Computed values

Crystal; Space group; System; Method; Remark; Result
HfO2; -; La migration by the interstitial mechanism, polar orthorhombic, charge +3; RPA+ on HSE06's orbitals; "In r2SCAN a form with the displaced host atom further from the guest, or the host further rearranged, lies up to 0.3 eV below the lowest compact form; The r2SCAN search in 96 sites also met a path whose top is at only about 2.9 eV; r2SCAN's value in the smaller cell, where this and the later corrections are taken, differs from the larger cell's by 0.22 eV; this method missed its lab check"; Em along [0 0 1] 3.30 eV
Al₂O₃ (aluminum oxide); -; interstitial Hf (Hfᵢ) diffusion, corundum, q = +2; RPA+ on r2SCAN's orbitals; this method missed its lab check; Em along [0 0 1] 2.85 eV
cubic SiC; F-43m; V(Si)-mediated P(Si) diffusion, 3C, q = 0, unpaired electrons: 1; HSE; -; "barrier to long-range migration in three dimensions 5.06 eV; highest solute-jump saddle-point energy Esp 5.06 eV"
monoclinic ZrO₂ (zirconium oxide); P2₁/c; interstitial Ti (Tiᵢ) diffusion, monoclinic, q = +4; r²SCAN; -; "Em along [1 0 1] 2.18 eV; Em (3D, upper bound) 2.44 eV"
TiO2; P42/mnm; Zr migration by the vacancy mechanism, rutile, on Ti's site, paired with a vacancy of Ti, charge -4; HSE; -; "Em along [0 0 1] 2.15 eV; highest solute-jump saddle-point energy Esp 2.15 eV"